Within r²SCAN with HSE06 band edges, Pt on Ba's site in tetragonal BaTiO3 [P4mm] (remark: the perfect host is probably unstable at 0 K; a further charge may be stable) is found to have a lowest stable charge of 0.00 e.
Interstitial Mn in GaAl7N8 [Cm] (an ordered alloy) was studied in DD-RSH-CAM (remark: a lower state may be missing; this method missed its lab check), where its lowest stable charge equals -2 e.